DFT results

* ordered In0.5Al0.5Bi (space group No. 122): r²SCAN+rVV10, harmonic lowest Γ-point optical phonon frequency (r2SCAN, negative if imaginary) 29 cm⁻¹, ω_max(Γ) (r2SCAN, no LO-TO splitting) 289 cm⁻¹, lowest phonon frequency at cell-doubling wave vectors from r2SCAN (negative values denote imaginary modes) 26 cm⁻¹, max. imag. phonon freq. (r2SCAN, listed as negative, 0 if none) 0 cm⁻¹, highest r2SCAN phonon frequency 289 cm⁻¹, mean phonon wavenumber at the r²SCAN level 132 cm⁻¹
* Mg2Pt3Sn2 (space group No. 115): DFT-r2SCAN formation energy from the elements -0.67 eV atom⁻¹
* Mg3VO4 (space group P2/c): r²SCAN+U bulk modulus K 171 GPa
* Mn6Fe7 (space group No. 12), (2 0 5)-oriented surface: DFT-r2SCAN E_vac − E_F 4.21 eV
* anti-K2NiF4-type Ba4Sb2O: DFT-r2SCAN modulus of elasticity in shear 23 GPa, Young's modulus (Y) 57 GPa
* CsNaS (space group No. 129): DFT-HSE06 theoretical energy band gap 3.49 eV
* SrNiH6 (space group No. 166): DFT-r2SCAN modulus of elasticity in shear 26 GPa, Young's modulus (Y) 65 GPa
* ordered CdSn0.5Si0.5P2 (space group No. 82): a learned potential, Reuss's bound at 300 K, on a structure that the potential relaxed and DFT didn't Reuss bulk modulus at room temperature from a machine-learning interatomic potential 76.5 GPa
* Th5Ni6 (space group No. 65): DFT-r2SCAN net spin moment 0.00 Bohr magnetons per atom
* Pb2SiSe4 (space group No. 14), (1 0 -1)-oriented surface: r²SCAN+rVV10 E_surf 0.31 J/m²
* dicesium disulfide (space group No. 71): DFT-r2SCAN theoretical density 3.18 g cm⁻³, decomposition energy ΔE_d (compound minus competing phases) -53 meV/atom, cohesive energy of the solid 2.95 eV atom⁻¹; vs measured: density = 3.83 g/cm³
* ZrTiCr4 (space group P-3m1): DFT-PBEsol mean atomic volume 13.8 Å^3/atom
* Ti3Tc2Sn (space group No. 164): DFT-r2SCAN net spin moment 0.00 Bohr magnetons per atom
* Bi2TiO5 (space group Cmc21): DFT-r2SCAN theoretical density 7.30 g cm⁻³, decomposition energy ΔE_d (compound minus competing phases) 13 meV/atom, cohesive energy of the solid 4.98 eV atom⁻¹
* thortveitite-type indium germanate: AFQMC on cohesion (with the RPA's size correction) AFQMC cohesive energy 4.83 eV atom⁻¹, relative correlation contribution to the cohesive energy 41 %
* Cu3In (space group No. 194): DFT-r2SCAN net spin moment 0.00 Bohr magnetons per atom